Computed values

r2SCAN + transition-state theory with a kT/h prefactor predicts that a Si dangling bond (backed by two Si and one Ge, a centre of the Pb family) near the interface of SiO2 on biaxially strained Si0.75Ge0.25(001) (in-plane lattice constant of Si) (0.9 Å into the Si0.75Ge0.25 from interface 1, total charge 0, reaction: Si-H + H2S → Si-SH + H2) (remark: one path at one site in one model; the reactants have a lower arrangement; not checked against measurements) has a log10 of the forward rate constant (s⁻¹) from the ZPE-corrected barrier at 125 °C of -0.3 and a log10 of the forward rate constant (s⁻¹) from the ZPE-corrected barrier at 400 °C of 5.3.

r2SCAN + transition-state theory with a kT/h prefactor predicts that Si dangling-bond defect of the Si_2O≡Si type near the interface of Al2O3 on Si(001) (0.6 Å into the Si from interface 1, the upper (001) face of Si against Al2O3, total charge -1, reaction: Si-H → H in one of that atom's back bonds) (remark: one path at one site in one model; a carrier stays in the bands, so the reacting atoms have another charge; the same calculation in HSE06 missed its lab check) has a log10 of the forward rate constant (s⁻¹) from the ZPE-corrected barrier at 125 °C of -11.5 and a log10 of the forward rate constant (s⁻¹) from the ZPE-corrected barrier at 400 °C of -1.3.

RPBE + transition-state theory with a kT/h prefactor gives a regular Si-O bond near the interface of orthorhombic Hf0.5Zr0.5O2(100) on amorphous SiO2 (0.1 Å into the amorphous SiO2 from interface 2, total charge 0, reaction: among the atoms of Si-O + H2, a step that breaks Si-O and H-H and forms Zr-O, Si-H and O-H) (remark: one path at one site in one model; a more direct path may be much lower; not checked against measurements) a log10 of the forward rate constant (s⁻¹) from the ZPE-corrected barrier at 125 °C of -25.2, a log10 of the forward rate constant (s⁻¹) from the ZPE-corrected barrier at 400 °C of -9.4, a log10 of the ZPE-corrected reverse rate constant in s⁻¹ at 125 °C of 3.2 and a log10 of the ZPE-corrected reverse rate constant in s⁻¹ at 400 °C of 7.4.

r2SCAN + transition-state theory with a kT/h prefactor gives an interface-adjacent O vacancy for o-HfO2(100) on a-SiO2 (1.8 Å into the orthorhombic HfO2 from interface 2, total charge +1, reaction: H in the O vacancy → the vacancy + H on a nearby anion) (remark: one path at one site in one model; not checked against measurements) a log10 of the forward rate constant (s⁻¹) from the ZPE-corrected barrier at 125 °C of -17.1, a log10 of the forward rate constant (s⁻¹) from the ZPE-corrected barrier at 400 °C of -4.6, a log10 of the ZPE-corrected reverse rate constant in s⁻¹ at 125 °C of 4.3 and a log10 of the ZPE-corrected reverse rate constant in s⁻¹ at 400 °C of 8.0.